gas-phase dissociative ionization e⁻ + BCl2(OSiMe3) → BCl(OSiMe3)⁺ + Cl + 2 e⁻
functional: ωB97M-V//ωB97X-D3(BJ)
remark: not checked against measurements
0 K thermochemical threshold energy: 11.01 eV

one W atom on a free-standing graphene membrane with an O-substituted one-ring nanopore (6 C atoms missing, 6 rim atoms replaced by O), where it lands
functional: r²SCAN+rVV10
remark: this method missed its lab check
perpendicular distance from the mid-plane of the sheet: 2.17 Å

gas-phase reaction Ir(EtCp)(C2H4)2 + NH3 → Ir(NH2)(C2H4)2 + EtCpH
functional: r²SCAN-D4//PBE0-D3(BJ)
remark: not checked against measurements
enthalpy of reaction at 298 K: 205.4 kJ/mol

bixbyite In2O3 [Ia-3], Bi on In's site, on the In site with 6 O neighbours at a mean 2.19 Å, net spin 0 μB at charge +2 and 1 μB at charge +1, in a metastable form at charge +2
functional: r2SCAN meta-GGA
remark: this method missed its lab check
double donor level (2+/+) above Ev: 0.93 eV
double donor level (2+/+) below Ec: 0.73 eV

NH2NH adsorbed on Ir(111) precovered with 13.6 F per nm², 1.03 nm² cell
functional: r²SCAN+rVV10//rev-vdW-DF2
remark: the same calculation in rev-vdW-DF2 missed its lab check on clean surfaces
E_f (vs. NH3(g), H2(g)): -1.12 eV
change in adsorption energy relative to the clean surface (positive = weaker binding): -1.39 eV

H⁺ fragment ion production via e⁻ + GaHBr2 → GaBr2 + H⁺ + 2e⁻ in the gas phase
functional: ωB97M-V//ωB97X-D3(BJ)
remark: not checked against measurements
0 K thermochemical threshold energy: 16.61 eV

extra H atom at an interstitial site near the amorphous SiO2/amorphous InGaZnO4 interface, 4.0 Å into the amorphous InGaZnO4 from interface 2, bonded to 1 O at charge +1, bonded to 1 Ga at charge -1
functional: HSE06 hybrid DFT
remark: one site in one model
net spin polarization N↑ − N↓ in charge state -1: 0.00 μB
H–Ga bond length, the shortest bond of the H atom, in charge state -1: 1.536 Å
q_IAO(H), charge state -1: -0.18 e

SiHBr3* → SiHBr2* + Br* on the Si-terminated NbSi2(10-12) surface
functional: rev-vdW-DF2
remark: this method missed its lab check; a lower path, on which other bonds change too, may exist; further bonds break past the saddle
Ea from the adsorbed reactant: 0.23 eV
energy of the activated complex relative to the reactant in the gas phase: -0.25 eV

dizirconium silicide [I4/mcm], C interstitial (C_i)
functional: r2SCAN meta-GGA
remark: not checked against measurements
formation energy above that of the most favorable C site, at the Zr-rich extreme where the formation energy of a native defect falls to zero: 1.52 eV
formation energy above that of the most favorable C site, at the Si-rich extreme where the formation energy of a native defect falls to zero: 0.00 eV
formation energy above that of the most favorable C site, for chemical potentials at the middle of their allowed range: 0.00 eV

bare W(110) against amorphous Si3N4 having 4.3 NH2 and 4.3 NH sites per nm², initial uptake of tetrakis(dimethylamido)molybdenum after the inhibitor acetic acid (100 Pa; a full layer wherever it stays), precursor at 10 Pa
functional: transition-state theory on r²SCAN+rVV10 (no better than guessing on published processes)
remark: this method missed its lab check on sticking probabilities; first steps on ideal surfaces, not a film's selectivity; one patch of a glass that a learned potential made; the reference surface relaxed to a lower form; the slab has a lower form; this approach missed its lab check on selectivity; uptake on Si3N4 may be too low; uptake on W(110) is rough
log10 of the uptake rate ratio of W(110) to Si3N4 at 150 °C: -38.2
log10 of the uptake rate ratio of W(110) to Si3N4 at 250 °C: -31.6
log10 of the uptake rate ratio of W(110) to Si3N4 at 350 °C: -27.0

m-HfO2(-111) (clean), reaction HfCp(NMe2)3 → Hf(C5H5)(NMe2)2* + NMe2* (dissociative adsorption), 1.31 nm² cell
functional: RPBE//r²SCAN+rVV10
remark: not checked against measurements; a more strongly bound state lies off this path
E_ads before reaction (negative = bound): 1.04 eV

dehydrated amorphous SiO2 with strained, exposed Si sites and 1.4 free OH/nm², C atom (bonded to 3 H and Hf) of intact adsorbed Hf(MeCp)2Me(OMe), coverage 0.69 per nm²
functional: r²SCAN on r²SCAN+rVV10 geometries
remark: one small patch, and a learned potential made the glass; the surface is metastable, as it has a lower form
C Bader charge (ground state): -0.35 e
Bader charge of C with the core hole (hole charge included): -1.17 e
Bader electrons gained by the adsorbate upon core-hole creation (overestimates the charge transfer): 0.09

β-Si3N4(0001) with 6.0 OH and 6.0 NH per nm², ordered monolayer of the silanetriol C2H8O3Si (O-H* + R-Si(OH)3 → O-Si(OH)2R* + H2O, R = ethyl), 2 molecules per nm², 1 per cell
functional: r²SCAN+rVV10 on rev-vdW-DF2 geometries
remark: this kind of calculation missed its lab check; such changes were mostly too negative; the silanes aren't cross-linked
work function shift ΔΦ on coating (vacuum-level step, excluding band bending): -0.81 eV

a-InGaZnO4 at a low density of 5.53 g/cm³, Ga atom (with a share of the trapped electrons; neighbours O at 1.81, 1.91 and 1.96 Å; nearest metal In at 2.60 Å; 1.54 Å from the defect) at an O vacancy (charge 0; the missing O was bonded to 1 In and 2 Ga; nearest metals Ga at 1.5 Å, In at 1.7 Å, Ga at 2.5 Å, Zn at 3.3 Å and In at 3.4 Å)
functional: r2SCAN meta-GGA
remark: a learned potential made the glass
ns(defect) − ns(no defect) within the same atom's sphere: 0.09

clean NiAl(110) slab, Si atom (bonded to 2 N and 2 C) of intact adsorbed SiMe2(NMe2)2, coverage 1.08 per nm²
functional: r²SCAN ΔSCF on r²SCAN+rVV10 geometries
remark: not checked against measurements
initial-state part of the Si 2p3/2 shift (relative to Si bonded to 2 N and 2 C in gaseous SiMe2(NMe2)2, after adding the adsorbate-free surface's work function): 2.81 eV

bare (100) face of Si with tilted dimers in p(2×2) periodicity, one impact of a neutral 35 eV Ar atom, incident along the normal, on a line that passes 1.79 Å from Si at the top and 0.84 Å from Si 1.4 Å below the top, slab at 0 K, depths below the host's highest atom, negative above it
functional: r²SCAN molecular dynamics
remark: one trajectory, not a mean
instantaneous penetration depth of the projectile at 31.9 fs: 0.41 Å
instantaneous penetration depth of the projectile at 33.2 fs: 0.52 Å
instantaneous penetration depth of the projectile at 81.6 fs: 1.59 Å
instantaneous penetration depth of the projectile at 210.7 fs: 1.18 Å
instantaneous penetration depth of the projectile at 303.7 fs: -0.55 Å
instantaneous penetration depth of the projectile at 387.7 fs: -2.50 Å